DFT results

We ran LDA on intermetallic Mn₂AlGa₂ (#65) (remark: doubtful: it includes the strain energy of another functional's geometry) and found that its ΔHf is 0.04 eV atom⁻¹.